Formula; Space group; Case; Functional; Remark; Formation energy [eV/atom]; experiment
L12 GeNi₃; #221; -; r²SCAN; doubtful: it includes the strain energy of another functional's geometry; -0.26; formation enthalpy = -117 kJ/mol
rhombohedral Ge₃N₈Sn₃; #146; -; PET-MAD-S 1.6 (machine-learned potential); -; 0.11; -
tetragonal Ge₂NbTa; #123; -; LDA; doubtful: it includes the strain energy of another functional's geometry; -0.04; -
trigonal AlGaN₂; #156; P3m1 ordering, 17% unlike pairs; r²SCAN; doubtful: it includes the strain energy of another functional's geometry; -1.10; -
tetragonal GeO₄Si; #109; -; GGA-PBE; doubtful: it includes the strain energy of another functional's geometry; -1.97; -
monoclinic CoPdPt₂Si₄; #6; -; GGA-PBE; -; -0.57; -
orthorhombic EuGe₃Sn₂; #57; -; PBE+U; -; -0.10; -
RuPI; P-6m2; -; MACE-MPA-0 (machine-learned potential); doubtful: it includes the strain energy of another functional's geometry; 0.06; -
NbZrCN; R3m; -; GGA-PBE; -; -1.12; -
orthorhombic La₂ScTi; #25; -; SCAN; doubtful: it includes the strain energy of another functional's geometry; 0.33; -
rhombohedral Fe₂NiPt; #160; -; GGA-PBEsol; -; 0.03; -
6H-CSi; #186; initialized in form 2 of P63mc; GGA-PBE; doubtful: it includes the strain energy of another functional's geometry; -0.27; formation enthalpy = -65.2 kJ/mol, or -0.338 eV/atom (6H, 298 K)
CuCNO; R3m; -; r²SCAN; doubtful: it includes the strain energy of another functional's geometry; -0.16; -
monoclinic Ge₂Si₂WZr; #5; -; GGA-PBE; -; -0.21; -
monoclinic HfSi₄V₂W; #6; -; GGA-PBEsol; -; -0.42; -
rhombohedral AuInK₆S₄; #148; -; GGA-PBEsol; -; -0.81; -
trigonal Pt₄SSe₇; #156; -; rev-vdW-DF2; -; -0.38; -
monoclinic Co₂Mn₅O₁₂V; #12; -; PBE+U; -; -1.73; -
tetragonal AlBa₃BiCa₃O₂; #115; -; r²SCAN; -; -1.49; -
rhombohedral AgNaNb₂O₆; #146; -; WC; -; -2.28; -
Bi2BAlO6; P4/mmm; -; GGA-PBE; -; -1.52; -
tetragonal HfO₅W; #107; -; GGA-PBEsol; doubtful: it includes the strain energy of another functional's geometry; -2.56; -
monoclinic CHfNZr; #6; -; PET-OMat-S (machine-learned potential); -; -1.44; -
monoclinic Br₈HfTi; #3; -; PBE+D3(BJ); -; -1.52; -